DFT results

Task: estimate the HSE06 result for a Ce-on-Bi substitution in rhombohedral Bi$_{2}$Se$_{3}$ (R$\bar{3}$m).
Answer: nearest-neighbour Ce–Se distance, charge state 0 2.96 angstrom and Ce off-site displacement, q = 0 0.04 angstrom